* cubic MgO (100) slab model (rock salt, Fm-3m, 8 cation layers, no substrate), cell: 2×2, cell area: 35 Å², H<sub>2</sub>O uptake: 1 per face per cell: one-shot HSE06 on r²SCAN+rVV10 orbitals and geometries (remark: the same calculation in r2SCAN+rVV10 missed its lab check) surface formation energy (mean of both faces, relative to the crystal and free H2O at 0 K) 0.8 J/m^2, reaction energy per H<sub>2</sub>O taken up by the bare film (negative if exothermic) -0.439 eV
* the gas-phase ion-pair formation e⁻ + NiClBr → NiCl⁺ + Br⁻ + e⁻: B2GP-PLYP-D3(BJ)//ωB97X-D3(BJ) (remark: not checked against measurements) 0 K thermochemical threshold energy 9.20 eV